First-principles data

| Crystal | Symmetry | Method | Remark | Result |
|---|---|---|---|---|
| TiW2NbO8 | Cmm2, no. 35 | GGA-PBEsol | - | lowest optical phonon frequency at Γ (imaginary shown as negative) 104.0 1/cm |
| MnFe2Ni | P3m1, no. 156 | MEAM (force field) | - | lowest optical phonon frequency at Γ (imaginary shown as negative) 85.22 1/cm |
| RbMgCrBr6 | P312 | GGA-PBEsol | - | lowest optical phonon frequency at Γ (imaginary shown as negative) 42.03 1/cm |
| Na3TaS4 | I-42m | SevenNet-0 (machine-learned potential) | - | lowest optical phonon frequency at Γ (imaginary shown as negative) 35.69 1/cm |
| LaIr2GeSi | I4mm, no. 107 | GGA-PBEsol | - | lowest optical phonon frequency at Γ (imaginary shown as negative) 109.7 1/cm |
| LaScNiS3 | P2_1/m, no. 11 | PET-OMat-S (machine-learned potential) | - | lowest optical phonon frequency at Γ (imaginary shown as negative) 71.75 1/cm |
| Cs2NH5 | Cm, no. 8 | GGA-PBEsol | - | lowest optical phonon frequency at Γ (imaginary shown as negative) 40.62 1/cm; relative permittivity εr (electronic contribution, averaged over directions) 2.968; long-wavelength index of refraction (isotropic average) 1.723 |
| Co2Pd2Ni3 | Imm2, no. 44 | EAM (force field) | - | lowest optical phonon frequency at Γ (imaginary shown as negative) 58.69 1/cm |
| CoAuIn | P3m1, no. 156 | GGA-PBEsol | - | lowest optical phonon frequency at Γ (imaginary shown as negative) 76.15 1/cm |
| MgFe4Rh5 | P4/mmm, no. 123 | MACE-MPA-0 (machine-learned potential) | - | lowest optical phonon frequency at Γ (imaginary shown as negative) 66.90 1/cm |
| Sc4Pd2CuIn | R-3m, no. 166 | GGA-PBEsol | - | lowest optical phonon frequency at Γ (imaginary shown as negative) 30.12 1/cm |
| V2MnPd8 | C2/m | GGA-PBEsol | doubtful | lowest optical phonon frequency at Γ (imaginary shown as negative) 93.59 1/cm |